Calculated properties

RPBE predicts that TaWMoP3 (P-6m2) (P-6m2 order with 0% unlike pairs) (remark: doubtful: it includes the strain energy of another functional's geometry) has an energy relative to the P3m1 order of -10.89 meV/atom.
GFN1-xTB (tight binding) gives trigonal Mo₂S₃Se (P3̄m1) (remark: doubtful: it relaxed to a cell whose proportions differ from the given one's by over 8%) an energy relative to the P3m1 order of 5.341 meV/atom.
revPBE predicts that RuCoPtSi6 (P-3m1) (P-3m1 order with 0% unlike pairs) (remark: doubtful: it includes the strain energy of another functional's geometry) has an energy relative to the P3m1 order of 10.50 meV/atom.
WC gives hexagonal hafnium zirconium nitride HfZrN₂ (P6̄m2) (remark: doubtful: it includes the strain energy of another functional's geometry) an energy relative to the P3m1 order of 0.635 meV/atom.
GGA-PBEsol gives TiTaNbC3 (P-3m1) (P-3m1 order with 0% unlike pairs) (remark: doubtful: it includes the strain energy of another functional's geometry) an energy relative to the P3m1 order of 1.298 meV/atom.
PBE+D3(BJ) predicts that trigonal MoSSe (P3̄m1) has an energy relative to the P3m1 order of 2.851 meV/atom.
PET-OMat-S (machine-learned potential) gives trigonal chromium titanium niobium nitride CrTiNbN₃ (P3̄m1) (0% unlike-species pairs, P3̄m1 ordering) an energy relative to the P3m1 order of 12.39 meV/atom.
DFT-LDA predicts that AlSb2PTe5 (P-3m1) (P-3m1 order with 0% unlike pairs) (remark: doubtful: it includes the strain energy of another functional's geometry) has an energy relative to the P3m1 order of -1.507 meV/atom.
PET-MAD-S 1.6 (machine-learned potential) gives rhombohedral scandium indium nitride ScInN₂ (R3̄m) an energy relative to the P3m1 order of 0.676 meV/atom.
PBE+D3(BJ) gives trigonal Sn₂SSe₃ (P3̄m1) (25% unlike-species pairs, P3̄m1 ordering) an energy relative to the P3m1 order of 0.147 meV/atom.
optB88-vdW predicts that trigonal In₄SeS₃ (P3̄m1) (17% unlike-species pairs, P3̄m1 ordering) (remark: doubtful: it includes the strain energy of another functional's geometry) has an energy relative to the P3m1 order of 0.038 meV/atom.
HSE gives W2S3Se (P-6m2) (P-6m2 order with 20% unlike pairs) (remark: doubtful: it includes the strain energy of another functional's geometry) an energy relative to the P3m1 order of 0.689 meV/atom.